We ran LAK on r²SCAN geometries on an O atom (bonded to 1 Ga and 2 Zn; 3.39 Å from the defect) at an O vacancy holding one H (charge +1; as H on metal; the missing O was bonded to 2 Ga and 1 Zn; nearest metals Ga at 1.8 Å, Ga at 1.9 Å, Zn at 2.6 Å, Zn at 3.0 Å and Zn at 3.2 Å) in a-InGaZnO4 at a low density of 5.24 g/cm³ (remark: such values missed their lab check; a learned potential made the glass) and found that its oxygen-17 quadrupolar coupling C_Q is 4.44 MHz. We ran r²SCAN+rVV10//rev-vdW-DF2 on the platinum (111) surface with adsorbed CN (slab area 1.29 × 10⁻¹⁴ cm² per cell) and found that its adlayer formation energy per adsorbate at 0.8 nm⁻², from CH4(g), NH3(g) and H2(g) is 2.73 eV, its adlayer formation energy per adsorbate at 3.1 nm⁻², from CH4(g), NH3(g) and H2(g) is 2.88 eV, its adlayer formation energy per adsorbate at 4.7 nm⁻², from CH4(g), NH3(g) and H2(g) is 2.98 eV, its adlayer formation energy per adsorbate at 6.2 nm⁻², from CH4(g), NH3(g) and H2(g) is 3.08 eV, its adlayer formation energy per adsorbate at 7.8 nm⁻², from CH4(g), NH3(g) and H2(g) is 3.21 eV and its adlayer formation energy per adsorbate at 9.3 nm⁻², from CH4(g), NH3(g) and H2(g) is 3.31 eV. When the reaction HfCp(NMe2)3 → C11H22HfN3* + H* (by C-H scission; HfCp(NMe2)3 = (cyclopentadienyl)tris(dimethylamido)hafnium) at a full inhibitor layer of 2,2,6,6-tetramethyl-3,5-heptanedione (enol) (bound by Hthd → C11H19O2* + ½ H2; 1.9 per nm²), less one molecule per cell, on bare Ru(0001) slab (1.57 nm² of surface per supercell) is calculated with rev-vdW-DF2//r²SCAN+rVV10 (remark: not checked against measurements; the inhibitors move aside, over an unknown barrier), the TS energy relative to separated reactants is -1.04 eV, the activation energy Ea referenced to the adsorbed state is 0.81 eV, the TS energy on the inhibited surface relative to that on the uninhibited surface, each at its best site is 1.29 eV and the energy of the adsorbed products relative to the separated reactants is -2.05 eV. We ran r²SCAN+rVV10 on Mo(C6H6)2 on a Si(100)-(2×1) slab whose dimers each hold one OH and one H, with all OH on the same side of the row (coverage 0.85 × 10¹⁴ cm⁻², molecular state) (remark: the gap nearly closes, so it's sensitive to the cell and method) and found that its surface deformation energy is 0.07 eV, its adsorbate distortion energy is 0.03 eV, its adsorbate-surface interaction energy E_int at the adsorbed geometry is -0.81 eV and its nonlocal correlation contribution to the adsorption energy (dispersion) is -0.44 eV.